Calculated properties

[TM] MoAl5 [P6322], Sn substituting for Al (site 2 of 3), 1 in 30: average DOS within approximately ±0.4 eV of the Fermi level = 0.203 states/eV per atom
[r²SCAN+rVV10] CoPd [P3m1, no. 156], Zn(Co) (site 1 of 6), 16.7% Zn doping: average DOS within approximately ±0.4 eV of the Fermi level = 0.831 states/eV per atom, degree of spin polarisation around E_F = -53.32 %, net magnetic moment of the simulation cell (spin only) = 11.41 μ_B, maximum spin magnetic moment on a single atom = 2.114 μ_B
[r2SCAN meta-GGA] Sr₃Ni₄Sb₄ [I-42m, no. 121]: average DOS within approximately ±0.4 eV of the Fermi level = 0.619 states/eV per atom
[HSE06 hybrid DFT] Ta₄TiC₅ [R-3m, no. 166], P(C) (site 2 of 3), 1/20 substitution: average DOS within approximately ±0.4 eV of the Fermi level = 0.241 states/eV per atom
[DFT (PBEsol)] fluorite-type PtSn₂, Ir(Pt), 1/8 substitution (remark: doubtful): average DOS within approximately ±0.4 eV of the Fermi level = 0.320 states/eV per atom
[r2SCAN meta-GGA] TiRu₃Al₂ [P4/mmm, no. 123]: average DOS within approximately ±0.4 eV of the Fermi level = 0.595 states/eV per atom
[vdW-DF3-opt1] Ag₈Ge [C2/m, no. 12] (remark: doubtful): average DOS within approximately ±0.4 eV of the Fermi level = 0.263 states/eV per atom
[DFT (PBEsol)] Ti₂Ru₃Ga [P-3m1, no. 164], Ge(Ga), 1/6 substitution: average DOS within approximately ±0.4 eV of the Fermi level = 0.522 states/eV per atom
[HSE06+D3(BJ)] Pt₄S₄Se₃Te [Pm, no. 6]: average DOS within approximately ±0.4 eV of the Fermi level = 0.086 states/eV per atom
[HSE06 hybrid DFT] Ba5V5O14 [P-3m1], P substituting for V (site 2 of 3), 1 in 5: average DOS within approximately ±0.4 eV of the Fermi level = 0.000 states/eV per atom, net magnetic moment of the simulation cell (spin only) = 5 μ_B, maximum spin magnetic moment on a single atom = 2.135 μ_B
[r²SCAN+D3(BJ)] Mg₁₄CuBi [P-6m2, no. 187], Al(Mg) (next to 12 Mg), 7.14% Al doping: average DOS within approximately ±0.4 eV of the Fermi level = 0.362 states/eV per atom
[SOGGA] Ba₃ZrCr₂O₉ [P-3m1, no. 164], Hᵢ⁰, cell size N_atoms = 30: average DOS within approximately ±0.4 eV of the Fermi level = 0.326 states/eV per atom, degree of spin polarisation around E_F = 97.27 %, net magnetic moment of the simulation cell (spin only) = 9.001 μ_B, maximum spin magnetic moment on a single atom = 2.129 μ_B
[HSE06 hybrid DFT] NaBa₂Ta₃O₉ [P-3m1, no. 164], V(O)⁰ (5-fold site), cell size N_atoms = 30: average DOS within approximately ±0.4 eV of the Fermi level = 0.220 states/eV per atom
[DFT (PBEsol)] Fe (iron) [Fm-3m, no. 225], substitutional vanadium impurity, 1/27 substitution (remark: doubtful): average DOS within approximately ±0.4 eV of the Fermi level = 1.480 states/eV per atom, degree of spin polarisation around E_F = -1.27 %, maximum spin magnetic moment on a single atom = 1.369 μ_B
[DFT-LDA] MgCo [Fd-3m, no. 227]: average DOS within approximately ±0.4 eV of the Fermi level = 1.144 states/eV per atom, maximum spin magnetic moment on a single atom = 0.002 μ_B
[rMS-RPBEl] Mg₂LaZn₄ [I4/mmm, no. 139]: average DOS within approximately ±0.4 eV of the Fermi level = 0.463 states/eV per atom
[r2SCAN meta-GGA] Zr₃AlC₂ MAX phase: average DOS within approximately ±0.4 eV of the Fermi level = 0.265 states/eV per atom
[OFR2] Sc₂Ag₃ [I4/mmm, no. 139], V(Sc)⁰, cell size N_atoms = 25: average DOS within approximately ±0.4 eV of the Fermi level = 0.661 states/eV per atom
[HSE06 hybrid DFT] Ti₃Pt₂Ga [P4/mmm, no. 123], V(Pt)⁰, cell size N_atoms = 24: average DOS within approximately ±0.4 eV of the Fermi level = 0.742 states/eV per atom
[HSE06 hybrid DFT] In2AlN2As [Imm2], Sn substituting for In, 1 in 10: average DOS within approximately ±0.4 eV of the Fermi level = 0.094 states/eV per atom
[r²SCAN+D3(BJ)-ATM] Hf₂Zr₂N₃ [P-1, no. 2], S(N) (next to 2 Hf and 4 Zr), 1/12 substitution: average DOS within approximately ±0.4 eV of the Fermi level = 0.374 states/eV per atom
[r2SCAN meta-GGA] CuAu-type NiPt, Mo(Ni), 1/16 substitution: average DOS within approximately ±0.4 eV of the Fermi level = 1.014 states/eV per atom, degree of spin polarisation around E_F = -57.77 %, net magnetic moment of the simulation cell (spin only) = 17.88 μ_B, maximum spin magnetic moment on a single atom = 1.019 μ_B
[vdW-DF2] LaCu₄AsP₂ [P4/nmm, no. 129]: average DOS within approximately ±0.4 eV of the Fermi level = 0.186 states/eV per atom
[r2SCAN meta-GGA] RhAgTe₄ [P2/m, no. 10], Cd(Ag), 1/4 substitution: average DOS within approximately ±0.4 eV of the Fermi level = 0.358 states/eV per atom